r²SCAN gives the 30° Shockley partial dislocation on the basal plane in aluminium nitride (AlN) (space group P63mc) (Burgers vector 1/3⟨1-100⟩, line along ⟨11-20⟩, glide plane (0001), core structure: shuffle set, without the glide set's core column, dipole array with cores 14 Å apart) (remark: not checked against measurements) a shortest Al–N bond at the N dislocation core of 1.82 Å and a largest Al–N bond distance at the N core of 1.94 Å.
a collision-limit estimate on r2SCAN-D4//PBE0-D3(BJ) predicts that the gas-phase reaction AsH2(OEt) → AsH2 + OEt (remark: not checked against measurements) has a maximum possible log10 k∞ at 200 °C, k∞ in s⁻¹ of -8.9, a maximum possible log10 k∞ at 300 °C, k∞ in s⁻¹ of -4.0 and a maximum possible log10 k∞ at 400 °C, k∞ in s⁻¹ of -0.6.
harmonic transition-state theory on r2SCAN+rVV10//rev-vdW-DF2 predicts that the dissociation of adsorbed W(CH3)6 into adsorbed W(CH2)(CH3)5 and H on W(110) (remark: the same calculation in rev-vdW-DF2 missed its lab check on barriers; a reactant or product has no intact minimum) has a log10 k_fwd (s⁻¹) at 200 °C of 9.1, a log10 k_fwd (s⁻¹) at 300 °C of 9.7, a log10 k_fwd (s⁻¹) at 400 °C of 10.1 and a log10 of the reactive sticking coefficient at 300 °C of 0.0.
ωB97M-V//ωB97X-D3(BJ) gives the gas-phase dissociation Mo(EtCp) → Mo + EtCp (remark: not checked against measurements) a BDE at 0 K of 2.25 eV.
HISS predicts that tantalum on a lattice site (TaGe) in alpha-germanium (total magnetization (μB): 1 for q = 0, 2 for q = -1) (remark: such values missed their lab check) has a reorganization energy in charge state 0, from the optimized geometry of charge state -1 of 0.03 eV, a S (q = 0, from the q = -1 geometry) of 1.9, a ħΩ (charge 0, 0/-1 configuration coordinate) of 17 meV, a reorganization energy in charge state -1, from the optimized geometry of charge state 0 of 0.03 eV, a S (q = -1, from the q = 0 geometry) of 2.0 and a ħΩ (charge -1, 0/-1 configuration coordinate) of 17 meV.
RPBE//rev-vdW-DF2 gives the reaction TiCpCl2* → TiCl2* + (Cp)* on Al-terminated γ-TiAl(110) (remark: this method puts whole depositions too far uphill; may include the slab's own magnetism) a reaction energy E_rxn, non-interacting separate adsorbates of 0.69 eV.
r²SCAN predicts that Fe_Al at the (112) APB in nickel monoaluminide (NiAl) (space group Pm-3m) (one half-crystal displaced by 1/2[11-1] relative to the other) (remark: not checked against measurements; this method probably overstates the magnetism) has a segregation energy at the site closest to the fault plane (negative = bound) of -0.301 eV.
HSE06 on r2SCAN+rVV10 geometries gives antipolar orthorhombic Pbca HfO2 with an uncompensated oxygen-vacancy concentration of 1.56% of O sites (epitaxially matched to polar-phase (111) at +2% in-plane biaxial strain, oriented to minimize its own energy, Hf32O63 cell) (remark: not checked against measurements) an energy referenced to the polar Pca21 film of -4.0 meV per formula unit.